Crystal & Space group & System & Functional & Result \\
\hline
AlRu4Nb2Ti & R-3m & - & DFT-HSE06 & DOS within ~0.4 eV of E_F 0.301 states/eV per atom \\
Sn3Nb2 & Cmce & (010) face, 10.1 Å thick & DFT-r2SCAN & DOS within ~0.2 eV of E_F 0.540 states/eV per atom \\
Au2CoLa5 & Pbam & (100) face, 13.5 Å thick & DFT-PBEsol & work function 2.72 eV \\
BaCaAu2 & Fm-3m & neutral Au-on-Ca antisite, 32-atom cell & DFT-r2SCAN & DOS within ~0.4 eV of E_F 0.589 states/eV per atom \\
Pt2Ge & P31m & cadmium dopant on a platinum site (10-fold site), substitution level 1/18 & DFT-PBEsol & DOS within ~0.4 eV of E_F 0.178 states/eV per atom \\
Cd4MgS3Te2 & I-4m2 & (100) face, 6.5 Å thick & DFT-PBEsol & IP 5.30 eV \\
BeCN2 & I-42d & (110) surface, 10.9 Å film & DFT (LDA) & IP 6.62 eV \\
ZnHg2La & Fm-3m & indium dopant on a zinc site, substitution level 1/8 & DFT-r2SCAN & lattice constant a 7.300 Å; mean dopant–neighbour distance over the 8 closest atoms 3.217 Å; volumetric strain based on volume per atom 0.986 % \\